Computed values

Ni2VO4F (C2/c) was studied in r²SCAN+U, where its magnetic moment per atom equals 0.00 Bohr magnetons per atom.
CrRu(BO3)2 (R-3) was studied in r²SCAN+U, where its K0 equals 219 GPa.
PdBr2 (Pnnm) was studied in hybrid DFT (HSE06), where its calculated minimum direct band gap equals 2.33 eV.
K2Cu3Se3 (P4/nmm) was studied in r²SCAN+rVV10, where its K0 equals 37 GPa.
Na4CdP2 (Pmn2_1) was studied in r²SCAN+rVV10, where its ΔHf equals -0.42 eV/atom.
Within r²SCAN+U, triclinic copper tungstate is found to have a shear modulus μ of 58 GPa and a modulus of elasticity in tension of 151 GPa.
Within Meep, on r²SCAN+U with the gap of HSE06, TaV3O10 (P1) is found to have a wire-grid polarizer extinction ratio at 248 nm of 53.6 dB and a wire-grid transmission for the passed polarisation at 248 nm of 41 %.
Sr2AuSi3 (Fddd) was studied in DFT (r2SCAN), where its cell volume per atom equals 23.6 Å^3/atom.
Rb4Hf4Ge3O16(1-11) surface (P1) was studied in DFT (r2SCAN), where its surface energy per unit area equals 0.65 J/m2.
The (110) surface of Ca4Tm2Pb2CO (P4/mmm) was studied in DFT (r2SCAN), where its surface energy per unit area equals 1.13 J/m2.
CaPd3O6 (Cmmm) (temperature: 300) was studied in Boltzmann equation in r²SCAN, where its BTE-calculated mean phonon thermal conductivity κph at 300 K using the r²SCAN functional equals 40.37 W/(m K), its worst-direction phonon thermal conductivity kph at 300 K (Boltzmann transport, r2SCAN) equals 35.03 W/(m K), its r2SCAN Boltzmann-transport lattice thermal conductivity anisotropy (highest/lowest direction) at 300 K equals 1.26, its mean relative phonon linewidth at 300 K (BTE, r2SCAN) equals 0.60 % and its wave-like tunneling fraction of the lattice thermal conductivity at 300 K from the Boltzmann transport equation with r2SCAN equals 0.52 %.
Al2Ti5N3 (R-3m) was studied in DFT (r2SCAN), where its magnetic moment per atom equals 0.00 Bohr magnetons per atom.